DFT results

Within hybrid DFT (HSE06), Au2ZrAl (P4/mmm) is found to have a formation energy of -0.50 eV atom⁻¹. Within PET-OMat-S (machine-learned potential), BiKSr (F4̄3m) is found to have a formation energy of -0.62 eV atom⁻¹. AsBi₂SbTl₄ (I4̄) was studied in DFT (LDA) (remark: doubtful: it includes the strain energy of another functional's geometry), where its formation energy equals 0.20 eV atom⁻¹. N₂Nb₂TiV (Imm2) was studied in hybrid DFT (HSE06), where its formation energy equals -1.00 eV atom⁻¹. WSCl4 (P-1) was studied in DFT (LDA) (remark: doubtful: it includes the strain energy of another functional's geometry), where its formation energy equals -0.96 eV atom⁻¹. Within WC, AlC₂LiO₆ (R3̄) (remark: doubtful: it includes the strain energy of another functional's geometry) is found to have a formation energy of -2.00 eV atom⁻¹. RuTa₂Ti₂ (I4/mmm) was studied in hybrid DFT (HSE06), where its formation energy equals -0.33 eV atom⁻¹. Within OFR2, Si₆VW₂ (C222) (remark: doubtful: it includes the strain energy of another functional's geometry) is found to have a formation energy of -0.32 eV atom⁻¹. Within DFT (r2SCAN), Zn5S2Te3 (Imm2) is found to have a formation energy of -0.69 eV atom⁻¹. As₄BeGe₂Mg (I4̄2m) was studied in PET-OMat-S (machine-learned potential), where its formation energy equals -0.18 eV atom⁻¹. Within DFT (LDA), Cu₂LaO₆Y (R32) is found to have a formation energy of -2.29 eV atom⁻¹. Within hybrid DFT (HSE06), SnNbS3Se (P3m1) (remark: doubtful: it includes the strain energy of another functional's geometry) is found to have a formation energy of -0.68 eV atom⁻¹. S₃SeTeZn₅ (Imm2) was studied in r2SCAN+D3(BJ) (remark: doubtful: it includes the strain energy of another functional's geometry), where its formation energy equals -0.85 eV atom⁻¹. Within DFT (r2SCAN), Pt₂SSe₃ (P3̄m1) (remark: doubtful: it includes the strain energy of another functional's geometry) is found to have a formation energy of -0.45 eV atom⁻¹. Within DFT (r2SCAN), CuSe₂Y (C2/m) is found to have a formation energy of -1.45 eV atom⁻¹. CoGeTi (P6₃/mmc) was studied in DFT-PBEsol, where its formation energy equals -0.62 eV atom⁻¹.